Computed values

In-Ga-Zn oxide (amorphous, 5:1:3 metal atomic ratio), O atom (of a hydroxyl; neighbours In at 2.18 Å (which has 6 O), In at 2.20 Å (5 O), Zn at 2.33 Å (5 O); H at 0.983 Å; 0.98 Å from the defect) at interstitial H (charge +1; as a hydroxyl; nearest metals In at 2.5 Å, In at 2.7 Å, Zn at 2.8 Å, In at 2.9 Å and In at 3.0 Å) / LAK with a full core hole on r2SCAN geometries (remark: such values missed their lab check; a learned potential made the glass) / oxygen K-edge absorption threshold shift ΔE relative to the same atom in the absence of the defect 1.99 eV / defect-induced shift of the same atom's O K-edge absorption centroid 0.97 eV
In-Ga-Zn oxide (amorphous, 3:1:2 metal atomic ratio), O atom (neighbours Ga at 1.87 Å (which has 4 O), In at 2.17 Å (5 O), In at 2.21 Å (6 O); 2.96 Å from the defect) at an O vacancy (charge 0; the missing O was bonded to 1 In, 1 Ga and 2 Zn; nearest metals Ga at 1.7 Å, Zn at 1.8 Å, Zn at 1.9 Å, In at 2.6 Å and Ga at 3.3 Å) / r2SCAN with a full core hole (remark: such values missed their lab check; a learned potential made the glass) / oxygen K-edge absorption threshold shift ΔE relative to the same atom in the absence of the defect -0.24 eV / defect-induced shift of the same atom's O K-edge absorption centroid -0.25 eV
low-density a-InGaZnO<sub>4</sub> model with ρ = 5.24 g·cm⁻³, O atom (of a hydroxyl; neighbours Ga at 1.88 Å (which has 4 O), In at 2.17 Å (5 O); H at 0.977 Å; 0.98 Å from the defect) at interstitial H (charge +1; as a hydroxyl; nearest metals Ga at 2.3 Å, Zn at 2.5 Å, In at 2.6 Å, Ga at 2.8 Å and Zn at 3.4 Å) / r2SCAN with a full core hole (remark: such values missed their lab check; a learned potential made the glass; includes a lasting rearrangement of the glass) / oxygen K-edge absorption threshold shift ΔE relative to the same atom in the absence of the defect 1.95 eV / defect-induced shift of the same atom's O K-edge absorption centroid 0.88 eV
Ga<sub>2</sub>O<sub>3</sub> in the amorphous phase, O atom (of a hydroxyl; neighbours Ga at 1.86 Å (which has 4 O), Ga at 1.96 Å (5 O); H at 0.994 Å; 0.99 Å from the defect) at interstitial H (charge +1; as a hydroxyl; nearest metals Ga at 2.4 Å, Ga at 2.5 Å, Ga at 2.6 Å, Ga at 2.7 Å and Ga at 3.2 Å) / r2SCAN with half a core hole (remark: such values missed their lab check; a learned potential made the glass) / oxygen K-edge absorption threshold shift ΔE relative to the same atom in the absence of the defect 1.50 eV / defect-induced shift of the same atom's O K-edge absorption centroid 1.34 eV
In-Ga-Zn oxide (amorphous, 1:3:6 metal atomic ratio), O atom (neighbours Ga at 1.86 Å (which has 4 O), Ga at 1.86 Å (4 O), Zn at 2.06 Å (4 O); 2.3 Å from the defect) at an O vacancy (charge +2; the missing O was bonded to 1 In, 1 Ga and 1 Zn; nearest metals Ga at 2.3 Å, Zn at 2.4 Å, In at 2.5 Å, Ga at 2.7 Å and Zn at 3.2 Å) / LAK with a full core hole on r2SCAN geometries (remark: such values missed their lab check; a learned potential made the glass) / oxygen K-edge absorption threshold shift ΔE relative to the same atom in the absence of the defect 0.28 eV / defect-induced shift of the same atom's O K-edge absorption centroid 0.15 eV
In-Ga-Zn oxide (amorphous, 1:1:2 metal atomic ratio), O atom (of a hydroxyl; neighbours Zn at 1.97 Å (which has 4 O), In at 2.13 Å (6 O); H at 0.986 Å; 0.99 Å from the defect) at interstitial H (charge +1; as a hydroxyl; nearest metals Zn at 2.6 Å, In at 2.6 Å, In at 2.8 Å, Zn at 2.8 Å and Ga at 3.0 Å) / r2SCAN with half a core hole (remark: such values missed their lab check; a learned potential made the glass) / oxygen K-edge absorption threshold shift ΔE relative to the same atom in the absence of the defect 1.71 eV / defect-induced shift of the same atom's O K-edge absorption centroid 1.77 eV
In-Ga-Zn oxide (amorphous, 2:1:1 metal atomic ratio), O atom (neighbours Ga at 1.92 Å (which has 5 O), In at 2.02 Å (5 O), In at 2.03 Å (6 O); 3.75 Å from the defect) at an O vacancy (charge 0; the missing O was bonded to 2 In, 1 Ga and 1 Zn; nearest metals Zn at 1.4 Å, In at 2.3 Å, In at 2.4 Å, Ga at 2.4 Å and Zn at 3.5 Å) / LAK with a full core hole on r2SCAN geometries (remark: such values missed their lab check; a learned potential made the glass; it may ionize in a larger cell) / oxygen K-edge absorption threshold shift ΔE relative to the same atom in the absence of the defect -0.36 eV / defect-induced shift of the same atom's O K-edge absorption centroid 0.43 eV
amorphous In-Ga oxide (In:Ga = 1:1), O atom (neighbours Ga at 1.87 Å (which has 4 O), Ga at 1.88 Å (4 O), Ga at 1.91 Å (3 O); 3.16 Å from the defect) at an O vacancy (charge 0; the missing O was bonded to 2 In and 1 Ga; nearest metals Ga at 1.5 Å, In at 1.7 Å, In at 2.7 Å, Ga at 3.1 Å and Ga at 3.2 Å) / LAK with a full core hole on r2SCAN geometries (remark: such values missed their lab check; a learned potential made the glass) / oxygen K-edge absorption threshold shift ΔE relative to the same atom in the absence of the defect -0.28 eV / defect-induced shift of the same atom's O K-edge absorption centroid 0.22 eV
a-InZnO (In:Zn = 1:1), O atom (neighbours Zn at 2.04 Å (which has 4 O), Zn at 2.07 Å (4 O), In at 2.15 Å (5 O), In at 2.21 Å (6 O); 2.74 Å from the defect) at an O vacancy (charge 0; the missing O was bonded to 2 In and 2 Zn; nearest metals Zn at 1.6 Å, In at 2.0 Å, Zn at 2.1 Å, In at 2.3 Å and Zn at 3.4 Å) / LAK with a full core hole on r2SCAN geometries (remark: such values missed their lab check; a learned potential made the glass; it may ionize in a larger cell) / oxygen K-edge absorption threshold shift ΔE relative to the same atom in the absence of the defect -0.36 eV / defect-induced shift of the same atom's O K-edge absorption centroid -0.17 eV
amorphous In-Ga-Zn oxide (In:Ga:Zn = 1:1:4), O atom (neighbours Ga at 1.86 Å (which has 4 O), Zn at 1.94 Å (4 O), In at 2.21 Å (5 O); 2.61 Å from the defect) at an O vacancy (charge +2; the missing O was bonded to 2 In and 2 Zn; nearest metals Zn at 2.4 Å, In at 2.4 Å, In at 2.4 Å, Zn at 2.9 Å and Zn at 3.4 Å) / r2SCAN with half a core hole (remark: such values missed their lab check; a learned potential made the glass) / oxygen K-edge absorption threshold shift ΔE relative to the same atom in the absence of the defect -0.53 eV / defect-induced shift of the same atom's O K-edge absorption centroid -0.33 eV
a-InGaO (In:Ga = 3:1), O atom (of a hydroxyl; neighbours In at 2.13 Å (which has 6 O), In at 2.27 Å (6 O), In at 2.30 Å (6 O); H at 1.003 Å; 1.0 Å from the defect) at interstitial H (charge +1; as a hydroxyl; nearest metals In at 2.5 Å, In at 2.7 Å, In at 2.7 Å, In at 2.9 Å and In at 3.0 Å) / r2SCAN with half a core hole (remark: such values missed their lab check; a learned potential made the glass; includes a lasting rearrangement of the glass) / oxygen K-edge absorption threshold shift ΔE relative to the same atom in the absence of the defect 2.17 eV / defect-induced shift of the same atom's O K-edge absorption centroid 1.59 eV
a-InZnO (In:Zn = 1:3), O atom (neighbours Zn at 1.85 Å (which has 4 O), Zn at 1.86 Å (4 O), In at 2.02 Å (6 O); 3.45 Å from the defect) at an O vacancy (charge +2; the missing O was bonded to 4 Zn; nearest metals Zn at 2.4 Å, Zn at 2.5 Å, Zn at 2.6 Å, Zn at 2.6 Å and Zn at 3.3 Å) / r2SCAN with half a core hole (remark: such values missed their lab check; a learned potential made the glass; includes a lasting rearrangement of the glass) / oxygen K-edge absorption threshold shift ΔE relative to the same atom in the absence of the defect -0.59 eV / defect-induced shift of the same atom's O K-edge absorption centroid 0.06 eV
In-Ga-Zn oxide (amorphous, 4:2:3 metal atomic ratio), O atom (neighbours In at 2.01 Å (which has 4 O), In at 2.17 Å (6 O), In at 2.30 Å (6 O), Zn at 2.32 Å (5 O); 2.28 Å from the defect) at an O vacancy (charge +2; the missing O was bonded to 2 In and 1 Zn; nearest metals Zn at 2.0 Å, In at 2.4 Å, In at 2.6 Å, In at 3.1 Å and Zn at 3.1 Å) / LAK with a full core hole on r2SCAN geometries (remark: such values missed their lab check; a learned potential made the glass) / oxygen K-edge absorption threshold shift ΔE relative to the same atom in the absence of the defect -0.83 eV / defect-induced shift of the same atom's O K-edge absorption centroid 0.06 eV
In<sub>2</sub>O<sub>3</sub> in the amorphous phase, O atom (neighbours In at 2.04 Å (which has 5 O), In at 2.07 Å (5 O), In at 2.16 Å (5 O); 2.89 Å from the defect) at an O vacancy (charge 0; the missing O was bonded to 4 In; nearest metals In at 1.6 Å, In at 2.1 Å, In at 2.1 Å and In at 2.7 Å) / r2SCAN with half a core hole (remark: such values missed their lab check; a learned potential made the glass; it may ionize in a larger cell) / oxygen K-edge absorption threshold shift ΔE relative to the same atom in the absence of the defect -0.28 eV / defect-induced shift of the same atom's O K-edge absorption centroid -0.04 eV
In-Ga-Zn oxide (amorphous, 3:1:1 metal atomic ratio), O atom (of a hydroxyl; neighbours In at 2.28 Å (which has 6 O), In at 2.30 Å (6 O), In at 2.31 Å (6 O); H at 0.977 Å; 0.98 Å from the defect) at interstitial H (charge +1; as a hydroxyl; nearest metals In at 2.6 Å, Zn at 2.7 Å, In at 2.7 Å, Ga at 2.7 Å and In at 2.8 Å) / r2SCAN with a full core hole (remark: such values missed their lab check; a learned potential made the glass) / oxygen K-edge absorption threshold shift ΔE relative to the same atom in the absence of the defect 1.67 eV / defect-induced shift of the same atom's O K-edge absorption centroid 0.73 eV
In-Ga-Zn oxide (amorphous, 2:1:2 metal atomic ratio), O atom (neighbours Ga at 1.79 Å (which has 4 O), Ga at 1.88 Å (3 O), Zn at 2.03 Å (6 O); 2.68 Å from the defect) at an O vacancy (charge 0; the missing O was bonded to 1 In and 2 Ga; nearest metals Ga at 1.2 Å, In at 1.9 Å, Ga at 2.1 Å, Ga at 3.3 Å and Zn at 3.4 Å) / LAK with a full core hole on r2SCAN geometries (remark: such values missed their lab check; a learned potential made the glass; it may ionize in a larger cell) / oxygen K-edge absorption threshold shift ΔE relative to the same atom in the absence of the defect -0.55 eV / defect-induced shift of the same atom's O K-edge absorption centroid 0.08 eV
amorphous In-Ga-Zn oxide (In:Ga:Zn = 10:1:1), O atom (neighbours In at 2.11 Å (which has 5 O), In at 2.23 Å (4 O), In at 2.25 Å (5 O), In at 2.34 Å (5 O); 2.09 Å from the defect) at an O vacancy (charge +2; the missing O was bonded to 4 In; nearest metals In at 2.1 Å, In at 2.3 Å, In at 2.7 Å, In at 2.9 Å and In at 3.2 Å) / r2SCAN with half a core hole (remark: such values missed their lab check; a learned potential made the glass) / oxygen K-edge absorption threshold shift ΔE relative to the same atom in the absence of the defect 0.21 eV / defect-induced shift of the same atom's O K-edge absorption centroid -0.15 eV
In-Ga-Zn oxide (amorphous, 4:1:1 metal atomic ratio), O atom (neighbours Ga at 1.82 Å (which has 4 O), Zn at 1.85 Å (4 O), In at 2.22 Å (4 O); 3.37 Å from the defect) at an O vacancy (charge 0; the missing O was bonded to 3 In and 1 Ga; nearest metals Ga at 1.5 Å, In at 1.8 Å, In at 2.3 Å, In at 2.8 Å and In at 3.8 Å) / r2SCAN with a full core hole (remark: such values missed their lab check; a learned potential made the glass) / oxygen K-edge absorption threshold shift ΔE relative to the same atom in the absence of the defect -0.23 eV / defect-induced shift of the same atom's O K-edge absorption centroid 0.07 eV